We ran DFT-r2SCAN on Ni3CrSe2S2 (Cmm2) and found that its Drude plasma energy ħΩ_p is 1.92 eV, its root mean square (RMS) electron velocity on the Fermi surface is 1.85 ×10⁵ m/s, its product of resistivity and mean free path is 27.2 ×10⁻¹⁶ Ω m², its minimum plasma energy ħω_p is 1.87 eV, its maximum Drude plasma frequency is 1.98 eV and its best-axis ρλ is 25.3 ×10⁻¹⁶ Ω m².
We ran r2SCAN+rVV10 on Y6WBi2 (No. 189) and found that its net magnetic moment μ is 0.1 Bohr magnetons per atom.